{"formula": "NaBaVF6", "sg": "P312", "case": "+1% biaxial strain in the (0001) plane, other dimensions held", "xc": "LDA", "calculated VBM–CBM gap [eV]": 0.00}
{"formula": "SnSTe", "sg": "P3m1, No. 156", "xc": "r2SCAN+rVV10", "electronic DOS in a window of about ±0.2 eV centered on the Fermi energy [states/eV per atom]": 0.229, "average Fermi velocity [10⁵ m/s]": 3.253, "E − E(P2/m) [meV atom⁻¹]": 48.64}